crystal, symmetry, system, functional, remark, result
(1 0 -2) SnNiLi surface, P21/m, without spin polarization, r²SCAN, -, surface energy 0.84 J/m²
Ti23Te10, C2/m, -, PBEsol, -, density 6.28 g/cm³; energy above competing phases 36 meV/atom; states at Fermi level 0.91 per eV per atom
NaLi2Ga4SbTe6, P1, -, "the study of doping limits (r²SCAN, against HSE06's band edges)", -, p-type doping limit above the valence-band top 0.60 eV; n-type doping limit below the conduction-band bottom 0.46 eV; lower doping limit 0.46 eV
GeSi2, Imma, -, r²SCAN, -, formation energy 0.01 eV per atom
ZrPt5Al, C2/m, (71-1) surface, r²SCAN, -, work function 5.06 eV
(0 0 1) In2LiAsSe2 surface, I-4m2, -, r²SCAN+rVV10, may be polar, surface energy 1.02 J/m²
Bi4Si3S12, I-43d, -, HSE06, -, calculated least direct gap 2.57 eV; calculated band gap with spin-orbit coupling 1.89 eV
Ga5ZnHfP7, C222, -, r²SCAN, -, volume 21.0 Å³ per atom